DFT results

Crystal  Space group  Functional  Bulk modulus [GPa]
CdHgSTe  Cm  PBEsol  48
ordered Mg0.6Zn0.4O  R-3m, #166  SevenNet-l3i5 (machine-learned potential)  154
Co4ZrCaSi4  C2/m, #12  MACE-MPA-0 (machine-learned potential)  152
ordered K4Sb0.5P2.5  Amm2, #38  PET-MAD-S 1.6 (machine-learned potential)  20
Zn3Si2GeN6  C2/m, #12  PBEsol  237
ordered Cd0.5Zn0.5Cl2  C2/m, #12  MACE-MPA-0+D3(BJ) (machine-learned potential)  23
GaAlIn2S6  R3, #146  PET-MAD-S 1.6+D3(BJ) (machine-learned potential)  93
GdLuO3  P3m1  MACE-MPA-0 (machine-learned potential)  152
ordered InSe0.5S0.5  R3m, #160  MACE-MPA-0+D3(BJ) (machine-learned potential)  27
Al4GaInAs6  C222, #21  GFN1-xTB (tight binding)  64
VTa2N3  P3, #143  PET-OMAD-S (machine-learned potential)  302
AlB3SbAs3  R3m, #160  PET-OMAD-S+D3(BJ) (machine-learned potential)  104
ordered Mg0.5Zn0.5O  R3m, #160  PBEsol  131
Pb8Se3STe4  I4/mmm  PBEsol  49
Ga2Tl2Te3Se  Fmm2, #42  PBEsol  29
Sn2Ag3Li3  Pmmm, #47  PBEsol  51
NiPt2Co2Fe5  P2/m, #10  MACE-MPA-0 (machine-learned potential)  186
MoTiCS  P-6m2, #187  PBE  190
Nb2AsP  Imm2  PBEsol  190
GaAl3Ta2Sc2Si4  C2, #5  PET-OMAD-S (machine-learned potential)  122
PdPtCo2  Pmmm, #47  SevenNet-0 (machine-learned potential)  190
TiSnSiO6  P1, #1  MACE-MPA-0 (machine-learned potential)  23
ordered Ta0.5Nb0.5C  P-6m2, #187  SevenNet-0 (machine-learned potential)  263
Ga2ScAlSe6  R3  PET-MAD-S 1.6+D3(BJ) (machine-learned potential)  75
Al4GaIn3P6As2  Cm, #8  GFN1-xTB (tight binding)  68
Ag6Ca6As5P  P-6, #174  PET-OMat-S (machine-learned potential)  60
SnW2TiS8  C2/m, #12  GFN1-xTB (tight binding)  33
HfSiC2  P3m1, #156  PET-OMat-S (machine-learned potential)  164
In4CuAg  I422, #97  MACE-MPA-0 (machine-learned potential)  54
FeAl2Co3  P-3m1, #164  EAM (force field)  162
ordered Si0.5Sn0.375Ge0.125  P-43m, #215  PBE  59
Ca2Rb2Cs3As3  Imm2, #44  r2SCAN  20